Calculations on indium(II) sulfide (Pnnm) with PBEsol+D3 (remark: doubtful: it relaxed to a cell whose proportions differ from the given one's by over 8%) yield an electron effective mass of 0.22 m_e. In experiments on it, the electron mass is 0.4 m_e (orthorhombic).
Calculations on K6OSe2 (P-3m1) with mBJ yield an electron effective mass of 0.43 m_e.
Calculations on In2H2SeS (P1) (1/1 superlattice) with HSE06+D3 yield an electron effective mass of 0.28 m_e.
Calculations on Ag2AlGaO4 (R-3m) (1 + 1 superlattice) with vdW-DF2 yield an electron effective mass of 0.41 m_e.
With PBEsol, we obtain for RhSnS (P21/c) (remark: doubtful: the gap is so narrow that the bands may be inverted) an electron effective mass of 3.50 m_e.
With LAK, we obtain for orthorhombic indium orthovanadate (remark: doubtful) an electron effective mass of 2.33 m_e.
With WC, we obtain for Ag2InGaO4 (P2/m) (1/1 superlattice) an electron effective mass of 0.29 m_e.
Calculations on tetragonal barium metatitanate with MS-PBEl yield an electron effective mass of 0.66 m_e. In the lab, it shows an electron mass of 6.5 m_e.
With SCAN+rVV10, we obtain for MgMnMo2O8 (P-1) (2/2 superlattice) (remark: not the ground state) an electron effective mass of 1.63 m_e.
Calculations on Mg2SiGeO6 (C2/m) (1/1 superlattice) with LDA yield an electron effective mass of 0.36 m_e.
Calculations on Li2Nb2FeRuPb2 (P-4m2) (1/1 superlattice) with r2SCAN (remark: doubtful) yield an electron effective mass of 0.46 m_e.
Calculations on CaSn2Se3 (P-3m1) with mBJ yield an electron effective mass of 0.24 m_e.